{"compound": "pair of neutral Zr and Lu atoms in vacuum", "system": "most stable electronic state found, E = 0 for the dissociated atoms", "method": "scalar-relativistic MP2", "remark": "not checked against measurements; far from CCSD(T), as second order isn't enough", "interaction energy at a separation of 1.5 Å [eV]": 20.39, "interaction energy at a separation of 1.6 Å [eV]": 12.17}
{"compound": "amorphous InGaZnO4 (cooled at 3 K/ps)", "system": "O atom (neighbours Zn at 2.10 Å (which has 4 O), In at 2.15 Å (6 O), In at 2.18 Å (6 O), In at 2.32 Å (6 O); 2.55 Å from the defect) at interstitial H (charge -1; as H on metal; nearest metals Zn at 1.8 Å, In at 2.0 Å, Zn at 2.1 Å, Ga at 3.1 Å and Ga at 3.4 Å)", "method": "LAK on r²SCAN geometries", "remark": "such values missed their lab check; a learned potential made the glass; usually not the lowest form at this charge; includes a lasting rearrangement of the glass", "¹⁷O quadrupolar coupling constant C_Q [MHz]": 1.89, "ηQ": 0.65}
{"compound": "cubic CaF2", "system": "O interstitial", "method": "r²SCAN", "remark": "the spin is unsure; a lower state may be missing", "unpaired-spin count for q = +1": 1, "unpaired-spin count for q = 0": 2, "O site-projected magnetic moment inside the PAW augmentation sphere, defect charge +1 [Bohr magnetons]": 0.60, "O site-projected magnetic moment inside the PAW augmentation sphere, defect charge 0 [Bohr magnetons]": 1.40}
{"compound": "amorphous Ga2O3 (a-Ga2O3)", "system": "O atom (bonded to 3 Ga; 3.20 Å from the defect) at interstitial H (charge -1; as a hydroxyl; nearest metals Ga at 2.4 Å, Ga at 2.5 Å, Ga at 2.5 Å, Ga at 2.6 Å and Ga at 2.9 Å)", "method": "LAK on r²SCAN geometries", "remark": "such values missed their lab check; a learned potential made the glass; metals trap two of the electrons, and in HSE06 such forms are almost never as stable as charge +1", "¹⁷O quadrupolar coupling constant C_Q [MHz]": 6.56}